When YCrFe11 in Imm2, No. 44 is calculated with DFT (r2SCAN), the shear modulus is 76.4 GPa, the Young's modulus is 193 GPa, the Poisson ratio is 0.26, the density is 7.23 g/cm³, the hydrostatic bulk modulus is 136 GPa and the universal anisotropy index is 0.09.
We ran r²SCAN+rVV10 on Ca2Ga2O2Se3 in P-3m1, No. 164 and found that its shear modulus is 25.0 GPa, its Young's modulus is 62.6 GPa, its Poisson ratio is 0.25, its density is 4.35 g/cm³, its hydrostatic bulk modulus is 38.9 GPa and its universal anisotropy index is 1.5.
When L12 LuPd3 is calculated with DFT (r2SCAN), the shear modulus is 57.1 GPa, the Young's modulus is 152 GPa, the Poisson ratio is 0.33, the density is 12.4 g/cm³, the hydrostatic bulk modulus is 149 GPa and the universal anisotropy index is 0.99.
We ran r²SCAN+rVV10 on La4BiAs2 in Cmcm, No. 63 and found that its shear modulus is 25.7 GPa, its Young's modulus is 67.0 GPa, its Poisson ratio is 0.30, its density is 6.59 g/cm³, its hydrostatic bulk modulus is 57.2 GPa and its universal anisotropy index is 0.81.
We ran DFT (r2SCAN) on Pt2AuZn in R-3m, No. 166 and found that its shear modulus is 47.0 GPa, its Young's modulus is 131 GPa, its Poisson ratio is 0.39, its density is 17.6 g/cm³, its hydrostatic bulk modulus is 194 GPa and its universal anisotropy index is 1.2.
When Ca2Pd2Al in Immm, No. 71 is calculated with DFT (r2SCAN), the shear modulus is 30.1 GPa, the Young's modulus is 78.4 GPa, the Poisson ratio is 0.30, the density is 4.89 g/cm³, the hydrostatic bulk modulus is 64.6 GPa and the universal anisotropy index is 0.43.
When Zr2Pt9Al in P4/mmm is calculated with DFT (r2SCAN), the shear modulus is 98.9 GPa, the Young's modulus is 261 GPa, the Poisson ratio is 0.32, the density is 17.3 g/cm³, the hydrostatic bulk modulus is 242 GPa and the universal anisotropy index is 0.43.
When TaW in Cmmm, No. 65 is calculated with DFT (r2SCAN), the shear modulus is 77.2 GPa, the Young's modulus is 210 GPa, the Poisson ratio is 0.36, the density is 18 g/cm³, the hydrostatic bulk modulus is 256 GPa and the universal anisotropy index is 0.19.
When Y6CuAl5 in Cmmm, No. 65 is calculated with DFT (r2SCAN), the shear modulus is 34.5 GPa, the Young's modulus is 88.4 GPa, the Poisson ratio is 0.28, the density is 4.38 g/cm³, the hydrostatic bulk modulus is 67.2 GPa and the universal anisotropy index is 4.4.
We ran DFT (r2SCAN) on sodalite-type Cd4Al6O12S and found that its shear modulus is 34.6 GPa, its Young's modulus is 93.9 GPa, its Poisson ratio is 0.36, its density is 4.01 g/cm³, its hydrostatic bulk modulus is 108 GPa and its universal anisotropy index is 0.21.
We ran DFT (r2SCAN) on Na3FeS3 in P21/c, No. 14 and found that its shear modulus is 13.6 GPa, its Young's modulus is 35.4 GPa, its Poisson ratio is 0.30, its density is 2.40 g/cm³, its hydrostatic bulk modulus is 29.0 GPa and its universal anisotropy index is 0.56.
We ran DFT (r2SCAN) on Ba6Pt2S in R-3, No. 148 and found that its shear modulus is 7.6 GPa, its Young's modulus is 19.7 GPa, its Poisson ratio is 0.29, its density is 4.93 g/cm³, its hydrostatic bulk modulus is 15.8 GPa and its universal anisotropy index is 0.87.